Within DD-RSH-CAM, substitutional W on the Si site in zircon-type O4SiZr (remark: a further charge may be stable; the carriers may be the host's own; a charge may not be stable) is found to have a minimum stable charge q_min of -4 e.

Within rev-vdW-DF2, an ordered monolayer of the thiol C11H24OS (R-SH → RS* + ½ H2, R = 11-hydroxyundecyl) on clean silver (111) surface (4.63 molecules per nm², 1 per cell) (remark: this kind of calculation missed its lab check; without the metal adatoms that real thiolates bind; such changes were mostly too negative) is found to have a work function shift ΔΦ on coating of -0.24 eV.

Within r2SCAN+rVV10, a 6-atom Pd cluster on bare wurtzite ZnO(10-10) (lowest form found, unreacted with the surface) (remark: this method missed its lab check; this method wrongly makes the bulk metal magnetic) is found to have an energy per atom relative to the bulk metal of 1.28 eV.

The reaction GeH2* → GeH* + H* (decomposition of an adsorbed fragment; the group's H moves to a surface Ge atom that is bonded to its site) bridging neighbouring atoms of two dimers in one row (Ge and Ge) on otherwise clean Ge(001)-2×1 (2.56 nm² cell) was studied in r2SCAN+rVV10 (remark: this method missed its lab check on barriers; other bonds change too; the surface rearranged as it relaxed), where its E_a equals 0.42 eV and its reverse barrier height E_b,rev equals 0.89 eV.

A C atom (bonded to 4 C) of intact adsorbed tBuCOOH on bare Co(0001) (coverage 1.19 per nm²) was studied in RPBE ΔSCF on r2SCAN+rVV10 geometries (remark: not checked against measurements; the hole is probably overscreened in this small cell; a charge-transfer final state, so the main line may lie higher), where its core-level C 1s binding-energy shift (relative to C bonded to 4 C in gaseous tBuCOOH, after adding the adsorbate-free surface's work function) equals -0.31 eV.

C in an interstitial position in AsGa (charge +1, C2v symmetry, local vibrational mode: the 2nd highest of 2) was studied in r²SCAN, where its harmonic wavenumber ν̃ equals 746 cm⁻¹, its harmonic frequency calculated in the 64-atom host supercell with one k-point equals 761 cm⁻¹ and its harmonic vibrational wavenumber after ¹²C → ¹³C isotopic substitution of the defect's C equals 720 cm⁻¹.

a silicon dangling bond with one oxygen and two silicon neighbors close to the interface of a HfO2/SiO2 bilayer on Si(001) (model 2) (0.5 Å into the Si from interface 1, the upper (001) face of Si against SiO2, total charge 0, reaction: Si• + H2O → Si-OH + H) was studied in LC-ωPBE (remark: one path at one site in one model; the released atom ends up bonded, not free; not checked against measurements), where its activation energy of the forward reaction equals 0.56 eV, its back-reaction barrier, E_b,rev equals 2.34 eV and its reaction energy, ΔE equals -1.78 eV.

An In atom (bonded to 6 O; 3.99 Å from the defect) at an O vacancy holding two H (charge 0; as two H on metals; the missing O was bonded to 3 In and 1 Zn; nearest metals In at 1.7 Å, Zn at 2.3 Å, In at 2.4 Å, In at 2.7 Å and In at 3.6 Å) in amorphous InZnO_x (In/Zn = 1/3) was studied in r²SCAN (remark: not checked against measurements; a learned potential made the glass; with the core hole its sign may differ), where its initial-state In 1s core-level shift (CLS) from the mean In binding energy in the defect-free film equals -0.44 eV and its In 1s BE shift (initial state only, same atom, defective minus pristine) equals 0.13 eV.